Simulation summary

Calculations on an adsorbed layer of Al(CH3) on Al-terminated Ni2Al3(10-11) (in-plane cell area 1.21 nm²) with optB88-vdW//rev-vdW-DF2 (remark: not checked against measurements; at best metastable in rev-vdW-DF2; a forced packing, past saturation) yield a mean formation energy per adsorbate (11.6 per nm², against Al(s), CH4(g) and H2(g)) of 0.64 eV.

Calculations on a layer of atomically adsorbed O on θ-CuAl2(101) terminated by both Al and Cu (in-plane cell area 1.41 nm²) with r2SCAN+rVV10//rev-vdW-DF2 (remark: not checked against measurements; the surface itself rearranges; the thin slab's top layer has slid) yield a mean formation energy per adsorbate (12.8 per nm², against O2(g)) of -4.50 eV.